First-principles data

When the first transition state in the aqueous cleavage of the Si-Si bond of Si(OH)3-SiH3 (a cluster model of silicon) by OH⁻ (1 further explicit water, etchant at 1 mol/L, associative path; at this point: Si-O forms and H transfer) is calculated with B3LYP-D4/C-PCM, the Si–Si distance to the leaving group is 2.336 Å, the imaginary frequency (absolute value) is 188 cm⁻¹, the length of the partially formed Si-O bond is 2.356 Å and the forming bond–leaving group bond angle is 79 degrees.

When iridium (Fm-3m) (in hydrostatic tension) is calculated with RPBE, the mean stress σm in hydrostatic tension at 0.8% mean normal strain is 7.46 GPa, the mean stress σm in hydrostatic tension at 2% mean normal strain is 16.9 GPa, the mean stress σm in hydrostatic tension at 4% mean normal strain is 28.7 GPa and the mean stress σm in hydrostatic tension at 6% mean normal strain is 36.6 GPa.

When a Ga atom (bonded to 5 O; 3.37 Å from the defect) at an O vacancy holding two H (charge +2; as one H on metal and a hydroxyl; the missing O was bonded to 3 In and 1 Zn; nearest metals In at 2.0 Å, In at 2.3 Å, In at 2.4 Å, Zn at 2.4 Å and Zn at 3.0 Å) in amorphous-phase InGaZnO4 is calculated with LAK on r2SCAN geometries (remark: such values missed their lab check; a learned potential made the glass), the nuclear quadrupole coupling constant C_Q of ⁷¹Ga is -22.9 MHz.

We ran transition-state theory on HSE06-D3(BJ)//r2SCAN+rVV10 on the reaction RuCpEt(CO)2 → Ru(C5H5)Et(CO)* + CO (RuCpEt(CO)2 = dicarbonyl(cyclopentadienyl)(ethyl)ruthenium) on methylated amorphous SiO2 with 2.8 Si-CH3/nm² and 1.4 OH/nm² (model of SiOCH) (1.45 nm² cell, gas at 10 Pa) (remark: r2SCAN+rVV10 missed its lab check on sticking probabilities; one patch of a glass that a learned potential made; the slab may have a lower form; with estimated vibrations) and found that its log10 of the net rate per site in s⁻¹ at 150 °C, ignoring competing reactions is -18.5, its log10 of the net rate per site in s⁻¹ at 250 °C, ignoring competing reactions is -15.3, its log10 of the net rate per site in s⁻¹ at 350 °C, ignoring competing reactions is -13.1 and its log10 of the net rate per site in s⁻¹ at 450 °C, ignoring competing reactions is -11.4.

We ran G0W0@r2SCAN + r2SCAN relaxation energies on Al-site As (AsAl) in Al3 N4 Y1 (Cm) (an ordered alloy, on the 2a site with 4 N neighbours at a mean 1.96 Å) (remark: the host's gap may be too narrow; not converged with the cell's size; not checked against measurements) and found that its (2+/0) transition level above the valence band is 1.88 eV and its (0/2−) transition level above the valence band is 2.99 eV.

When the gas-phase dissociative electron attachment e⁻ + GaH2(NHtBu) → GaH2⁻ + NHtBu is calculated with r2SCAN-D4//ωB97X-D3(BJ) (remark: not checked against measurements), the thermodynamic energy threshold E_thr at 0 K is 2.42 eV.

We ran r2SCAN+rVV10 on one Na atom on a free-standing pristine ZrS2 monolayer with the octahedral 1T structure (remark: this method missed its lab check) and found that its E_sheet + E_free atom − E_sheet+atom at the most stable site is 2.62 eV and its energy at the most stable site relative to bulk Na is -1.49 eV.

We ran PBEsol on r2SCAN geometries on glide by [100] on the (011) slip plane of tungsten disilicide (I4/mmm) (between atomic planes 1.00 Å apart, under 3% tensile strain along the plane's normal, counting the work against that constant stress) (remark: not checked against measurements) and found that its unstable stacking energy, atoms relaxed only perpendicular to the fault plane is 1578 mJ/m².

We ran rev-vdW-DF2 on SiCl3OC(CH3)(CHC(CH3)(O)) on the Si-terminated IrSi(011) surface (b < a < c) (remark: a lower, chelated state may have been missed) and found that its ZPE change on adsorption is 0 eV, its q_ads (Bader) is -1.37 e, its work function change upon adsorption at one adsorbate per 1.57 nm² is -0.06 eV and its highest-frequency harmonic mode of the adsorbate is 3082 cm⁻¹.

We ran HSE on an N vacancy in the near-interface region of Si3N4 on polar-face Al0.25Ga0.75N (4.0 Å into the amorphous Si3N4 from interface 2, the N face, (000-1), of Al0.25Ga0.75N against Si3N4, at a site bonded to 3 Si) (remark: one site in one model) and found that its net spin magnetic moment in charge state 0 is 1 μB, its smallest Si-Si interatomic distance across the vacant site (charge state 0) is 2.47 Å and its largest Hirshfeld-projected spin on any one atom, an Si atom, charge state 0 is 0.33 μB.

We ran r2SCAN on r2SCAN+rVV10 geometries on a C atom (bonded to O, and to N and Si of the surface) of intact adsorbed CO on bare β-Si3N4(0001) (coverage 0.67 per nm²) (remark: the surface is metastable, as it has a lower form) and found that its ground-state QTAIM charge of C is 0.91 e.

When interstitial H next to interstitial H in alpha-Al2O3 (R-3c) (charge +1, spin 1/2, about C1 symmetry, nucleus: O with 1 H at 1.06 Å and 4 Al at 1.91 to 2.15 Å, 2.14 Å from the atom with the most spin) is calculated with PBEsol on HSE06 geometries (remark: this charge is never the stable one), the ¹⁷O isotropic hyperfine coupling constant is -48.2 MHz, the axial component of the ¹⁷O hyperfine tensor, (A∥ − A_iso)/2 is -17.4 MHz, the ¹⁷O quadrupolar coupling constant CQ is -4.07 MHz and the integrated spin magnetization in the atom's Voronoi volume is 0.097 electrons.

We ran LAK on LaRhGe3 (I4mm) (r2SCAN structure) and found that its ρλ along the a axis at constant λ is 20.4 ×10⁻¹⁶ Ω m², its ρλ along the c axis at constant λ is 17.5 ×10⁻¹⁶ Ω m² and its product of bulk resistivity and electron mean free path ρ0λ (constant λ, conductivity averaged over directions) is 19.3 ×10⁻¹⁶ Ω m².

When a Zn atom (bonded to 4 O; 3.02 Å from the defect) at interstitial H (charge -1; as H on metal; nearest metals Zn at 1.7 Å, Zn at 2.0 Å, Zn at 2.2 Å, Zn at 3.0 Å and Ga at 3.2 Å) in amorphous Ga-Zn-O with Ga:Zn = 1:5 is calculated with r²SCAN (remark: not checked against measurements; a learned potential made the glass; usually not the lowest form at this charge; without the cell's charged background, about 0.2 eV higher per unit of positive charge; with the core hole its sign may differ), the Zn 1s binding energy shift without final-state effects, relative to the Zn average in the defect-free film is -0.14 eV and the change in the atom's initial-state Zn 1s binding energy on introducing the defect is -0.03 eV.

We ran rev-vdW-DF2//r2SCAN+rVV10 on HfI4 adsorbed on a full inhibitor layer of 3-hexyne (bound by hexyne → C6H9* + ½ H2; 3.2 per nm²), less one molecule per cell, on bare Ru(0001) (1.57 nm² cell) (remark: not checked against measurements; it binds more strongly between the inhibitors) and found that its energy of molecular adsorption, with negative values meaning bound is -0.47 eV.

We ran r2SCAN+rVV10 on 1T-PtSe2 monolayer, free-standing, with adjacent upper-face and lower-face Se vacancies at minimum separation and one Bi atom (remark: not checked against measurements; leaving the opening costs more) and found that its energy barrier for passing through the monolayer from the landing site is 1.83 eV.

We ran CCSD(T)//ωB97X-D3(BJ) on the gas-phase dissociative ionization e⁻ + SnF2Br2 → SnFBr2⁺ + F + 2 e⁻ (remark: not checked against measurements) and found that its thermodynamic energy threshold E_thr at 0 K is 13.32 eV.

When one NO molecule in BPSG with an atomic ratio B:P:Si = 3:2:14 (modeled as Si28B6P4O75) (at one cell's lowest site, centred 2.76 Å from the nearest atom of the undisturbed glass, closest contact N to O 2.68 Å, at rest) is calculated with r2SCAN+rVV10 (remark: the glass is a bond-switching model; the search can miss sites where the gas takes an electron or reacts), the highest harmonic eigenfrequency of the guest with the glass immobilised is 1960 cm⁻¹, the 2nd highest harmonic frequency of the guest (host atoms fixed) is 180 cm⁻¹, the ω_harm of the guest (3rd highest mode, fixed host) is 130 cm⁻¹, the 4th highest harmonic normal-mode frequency of the gas species with the glass network fixed is 100 cm⁻¹, the 5th highest harmonic normal-mode frequency of the gas species with the glass network fixed is 70 cm⁻¹ and the 6th highest harmonic normal-mode frequency of the gas species with the glass network fixed is 70 cm⁻¹.

When the gas-phase reaction MgCp(NHMe) → MgCp + NHMe is calculated with a collision-limit estimate on ωB97M(2)//PBE0-D3(BJ) (remark: not checked against measurements), the upper-bound log10 k(p→∞) at 200 °C, with k in s⁻¹ is -15.6, the upper-bound log10 k(p→∞) at 300 °C, with k in s⁻¹ is -9.7 and the upper-bound log10 k(p→∞) at 400 °C, with k in s⁻¹ is -5.6.

When the O-Ge pair (O_i–Ge_Ga) in beta-gallium(III) oxide (charge -1, on the Ga site with 4 O at 1.84 to 1.87 Å) is calculated with r²SCAN, the QTAIM charge of a single O atom 2.9 Å away from the defect centre is -1.30 e, the avg. Bader charge (2 O sites, 3.0 Å from defect center) is -1.29 e, the QTAIM charge of a single Ga atom 3.0 Å away from the defect centre is 1.99 e, the QTAIM charge of a single Ga atom 3.4 Å away from the defect centre is 1.91 e, the QTAIM charge of a single O atom 3.5 Å away from the defect centre is -1.30 e and the avg. Bader charge (2 Ga sites, 3.7 Å from defect center) is 2.00 e.

We ran r2SCAN+rVV10 on H2S adsorbed on bare Ge(100), with buckled dimers (p(2×2)) (coverage 0.78 per nm², intact) and found that its shortest bond from adsorbate S to surface Ge is 2.54 Å and its maximum adsorption-induced S–H bond length change is 0.017 Å.

We ran r2SCAN+rVV10 on a freestanding ZrO2 membrane with (110) faces and 8 cation layers, derived from the tetragonal P42/nmc polymorph (indexed on a 3.6 × 3.6 × 5.2 Å cell, with 2 × (O replaced by 2 F) on each face per 26 Å² cell) (remark: not checked against measurements; it may have no barrier to the lower form; only metastable) and found that its mean cation–F bond length for 2-coordinate F at the surface is 2.12 Å and its average Bader charge of surface F_2c is -0.75 e.

We ran HISS on an O vacancy near the interface of amorphous Al2O3 on bixbyite In2O3(001) (1.1 Å into the amorphous Al2O3 from interface 2, total charge +1, reaction: H in the O vacancy → the vacancy + H on a nearby anion) (remark: one path at one site in one model; an end point may not be fully relaxed; more than one step, with one saddle converged; the products have a lower arrangement; not checked against measurements) and found that its ETS − EFS is 0.94 eV.

When the gas-phase abstraction reaction of Al(CH3)2Cl with OH to give Al(CH2)(CH3)Cl and H2O is calculated with transition-state theory with Eckart tunneling on CCSD(T)//ωB97X-D3(BJ) (remark: this method's rates of abstraction were about tenfold off measurements; in ωB97M-V at 300 °C it's limited by collisions, so only an upper bound; overstated, as the saddle lies below the reactants; the pair may be trapped as a complex), the log10 rate constant (cm3 molecule-1 s-1, 100 °C, high-P limit) is -9.2, the log10 rate constant (cm3 molecule-1 s-1, 200 °C, high-P limit) is -9.2, the log10 rate constant (cm3 molecule-1 s-1, 300 °C, high-P limit) is -9.1 and the log10 rate constant (cm3 molecule-1 s-1, 400 °C, high-P limit) is -9.1.

We ran CCSD(T)//ωB97X-D3(BJ) on dissociative electron capture by gaseous NbO2(OH) to give NbO(OH) + O⁻ (remark: not checked against measurements; some of this molecule's thresholds have a large triples correction) and found that its thermodynamic energy threshold E_thr at 0 K is 5.50 eV.

We ran RPBE//rev-vdW-DF2 on the reaction Al(N(CH3)2)2(Cp)* → Al(N(CH3)2)(Cp)* + N(CH3)2* on Al-terminated Al3Ta(110) and found that its activation energy from the adsorbed reactant is 0.50 eV and its ETS − E(gas-phase reactant) is -0.53 eV.

We ran a collision-limit estimate on ωB97M(2)//PBE0-D3(BJ) on the gas-phase reaction IrCp(vtms)(CO) → IrCp(CO) + SiMe3(vinyl) (vtms: vinyltrimethylsilane) (remark: not checked against measurements; a ground state's spin is unsure) and found that its upper-bound log10 k(p→∞) at 200 °C, with k in s⁻¹ is -9.9, its upper-bound log10 k(p→∞) at 300 °C, with k in s⁻¹ is -4.5 and its upper-bound log10 k(p→∞) at 400 °C, with k in s⁻¹ is -0.7.

We ran TASK on an O vacancy near the interface of SiO2 on the (0001) and (000-1) faces of 4H-SiC (0.9 Å into the amorphous SiO2 from interface 1, the Si face, (0001), of 4H-SiC against SiO2, at a site bonded to 2 Si) (remark: one site in one model; a metastable level in HSE06; the same calculation in HSE06 missed its lab check) and found that its E(+2/+1) − EV in terms of the 4H-SiC valence band edge is 0.19 eV.

We ran r2SCAN-D4/SMD//B3LYP-D4 on aqueous-phase Ge–H bond cleavage by H2O in a Ge(GeH3)(OH)2–H cluster representing germanium (3 further explicit waters, in pure water, associative path) (remark: this method missed its lab check; the change with temperature is unreliable; ωB97M-V's barriers for Ge and SiGe are far above those from measured etch rates) and found that its log10 of the pseudo-first-order Eyring rate constant per bond in s⁻¹ at 80 °C in pure water is -5.9 and its log10 of the pseudo-first-order Eyring rate constant per bond in s⁻¹ at 160 °C in pure water is -4.1.

When the reaction [C2H5O]* + HfCl4 → Cl* + [C2H5O]HfCl3 at a full inhibitor layer of ethanol (bound by EtOH → C2H5O* + ½ H2; 5.4 per nm²) on bare (0001) face of cobalt (1.47 nm² cell, gas at 10 Pa) is calculated with transition-state theory on optB88-vdW//r2SCAN+rVV10 (remark: not checked against measurements; a lower path may exist; from a constrained structure, not a true saddle; the top may be a constrained point on the way into the layer; with estimated vibrations), the log10 of the net rate per site in s⁻¹ at 150 °C, ignoring competing reactions is -5.0, the log10 of the net rate per site in s⁻¹ at 250 °C, ignoring competing reactions is -4.0 and the log10 of the net rate per site in s⁻¹ at 350 °C, ignoring competing reactions is -3.2.

We ran r2SCAN + a Boltzmann size-effect model on TiNi2Cu (Pmmn) ((010) top surface, current along [100], single crystal with fully diffuse surfaces, with the a axis shorter than b) (remark: not checked against measurements; its bulk resistivity comes from a calculation that missed its lab check) and found that its line resistivity at 295 K (5 nm CD, aspect ratio 1) is 29.4 μΩ cm, its line resistivity at 295 K (10 nm CD, aspect ratio 1) is 19.4 μΩ cm and its line resistivity at 295 K (20 nm CD, aspect ratio 1) is 14.5 μΩ cm.

We ran LAK + Boltzmann transport with a constant mean free path on ZrBe2 (P6/mmm) (r2SCAN structure) (remark: the same calculation in r2SCAN missed its lab check; the lattice has imaginary phonons at 295 K in one or more functionals) and found that its 295 K Hall concentration (unsigned, from the mean Hall coefficient) is 4.23 ×10²² cm⁻³ and its μH/λ at 295 K (mean free path λ in nm) is 1.54 cm²/(V s).